Simulation summary

[GGA-PBEsol] Ag2Mn2AsS6 in C2/m, FM ordering: net magnetization = 0.29 Bohr magnetons per atom
[GGA-PBEsol] PtCo4Ti in F-43m: net magnetization = 0.91 Bohr magnetons per atom
[GGA-PBEsol] LiNi2Mn in Fm-3m, in the MnPd2Li lattice: net magnetization = 1.14 Bohr magnetons per atom
[GGA-PBEsol] Au3Pt4Cr in I4/mmm: net magnetization = 0.38 Bohr magnetons per atom